Calculated properties

Q: What does revPBE give for Hf substituting for Zr in ZrTi2N3 (P-3m1) (1 in 4)?
A: The density of states within about 0.4 eV of the Fermi level is 0.375 states/eV per atom.

Task: estimate the DFT (PBEsol) result for an indium substitutional on silicon (In_Si) (next to 9 Si, 2 Ti and 3 Zr) in ordered Zr0.5Ti0.5Si2 (F222, orthorhombic) (substituted fraction x = 1/24).
Answer: density of states within about 0.4 eV of the Fermi level 0.384 states/eV per atom

Q: What does DFT (PBEsol) give for neutral antisite phosphorus on the molybdenum sublattice (P_Mo) (site 2 of 2) in MoP (P63/mmc, hexagonal) (supercell of 32 atoms)?
A: The density of states within about 0.4 eV of the Fermi level is 0.426 states/eV per atom.

Q: What does DFT (PBE) give for CaCu4Ge4La (C2/m, monoclinic)?
A: The density of states within about 0.4 eV of the Fermi level is 0.335 states/eV per atom.

Q: What does WC give for Mo (Im-3m)?
A: The density of states within about 0.4 eV of the Fermi level is 0.675 states/eV per atom.

Q: What does r2SCAN meta-GGA give for Ge3Pt2SiZr2 (Pm, monoclinic)?
A: The density of states within about 0.4 eV of the Fermi level is 0.382 states/eV per atom.

Task: estimate the r2SCAN meta-GGA result for β-PdZn (P4/mmm, tetragonal).
Answer: density of states within about 0.4 eV of the Fermi level 0.235 states/eV per atom

Task: estimate the DFT (PBE) result for HfZrTiN3 (P3m1).
Answer: density of states within about 0.4 eV of the Fermi level 0.368 states/eV per atom

Q: What does r2SCAN meta-GGA give for a neutral Hf-on-Ti antisite in TiHfCN (R3m) (28-atom cell)?
A: The density of states within about 0.4 eV of the Fermi level is 0.272 states/eV per atom.

Q: What does DFT (PBE) give for ordered Ge0.625Sn0.375 (Pm, monoclinic)?
A: The density of states within about 0.4 eV of the Fermi level is 0.100 states/eV per atom.

Q: What does GFN1-xTB (tight binding) give for As substituting for Se (site 1 of 4) in W2MoReSe8 (Pmm2) (1 in 16)?
A: The density of states within about 0.4 eV of the Fermi level is 0.314 states/eV per atom.

Task: estimate the DFT-LDA result for AgCo3In4Ni3Pd (Pm, monoclinic).
Answer: density of states within about 0.4 eV of the Fermi level 1.044 states/eV per atom, spin polarisation near the Fermi level -38.68 % and largest spin moment on one atom 1.350 μB

Task: estimate the optB88-vdW result for Ba2HfNbO12Sr2Ti2 (P-4m2, tetragonal) (remark: doubtful).
Answer: density of states within about 0.4 eV of the Fermi level 0.170 states/eV per atom

Task: estimate the DFT-LDA result for a neutral S vacancy in Zr2CS MAX phase (P63/mmc) (32-atom cell).
Answer: density of states within about 0.4 eV of the Fermi level 0.265 states/eV per atom

Q: What does PBE+D3(BJ) give for a neutral oxygen vacancy (V_O) (site 3 of 4) in CdCu3O4 (P3m1, trigonal) (supercell of 32 atoms)?
A: The density of states within about 0.4 eV of the Fermi level is 0.821 states/eV per atom.

Task: estimate the DFT (PBEsol) result for a neutral niobium vacancy (V_Nb) in C3NbTa2 (P-3m1, trigonal) (supercell of 24 atoms).
Answer: density of states within about 0.4 eV of the Fermi level 0.283 states/eV per atom

Task: estimate the DFT (PBEsol) result for a neutral tin vacancy (V_Sn) in PtSn4 (C2/c, monoclinic) (supercell of 30 atoms).
Answer: density of states within about 0.4 eV of the Fermi level 0.390 states/eV per atom

Task: estimate the r2SCAN+SOC result for Mo2ZrTi2N5 (C2/m).
Answer: density of states within about 0.4 eV of the Fermi level 0.414 states/eV per atom

Q: What does DFT (PBEsol) give for BaSrCa8 (P4/m)?
A: The density of states within about 0.4 eV of the Fermi level is 1.270 states/eV per atom.

Task: estimate the DFT (PBEsol) result for a manganese substitutional on titanium (Mn_Ti) (8-fold site) in HfNiSi4Ti2 (Pm, monoclinic) (25% Mn substitution).
Answer: density of states within about 0.4 eV of the Fermi level 0.575 states/eV per atom, spin polarisation near the Fermi level 2.09 %, net spin moment of the cell 1.574 μB and largest spin moment on one atom 1.881 μB

Q: What does AM05 give for SrNb3O6 (R3m)?
A: The density of states within about 0.4 eV of the Fermi level is 0.443 states/eV per atom.

Q: What does DFT (PBE) give for a palladium substitutional on nickel (Pd_Ni) in Al3Ni2 (R-3m, rhombohedral) (7.14% Pd substitution)?
A: The density of states within about 0.4 eV of the Fermi level is 0.694 states/eV per atom.

Task: estimate the revPBE result for a neutral niobium vacancy (V_Nb) (site 1 of 2) in Hf5N8Nb3 (P2/m, monoclinic) (supercell of 32 atoms).
Answer: density of states within about 0.4 eV of the Fermi level 0.264 states/eV per atom

Q: What does DFT (PBE) give for Ta substituting for Zr in Hf2ZrTi2N5 (R3m) (1 in 4)?
A: The density of states within about 0.4 eV of the Fermi level is 0.334 states/eV per atom.